Calculated properties

BaSrSiO4 in P21/m, neutral O vacancy (site 1 of 3), 28-atom cell by HSE06 → calculated largest energy gap near the Fermi level 3.833 eV, calculated energy separation between the highest filled and lowest empty states 3.833 eV
Ga3Al4N7 in R-3m by r²SCANh → calculated largest energy gap near the Fermi level 4.086 eV, calculated energy separation between the highest filled and lowest empty states 4.086 eV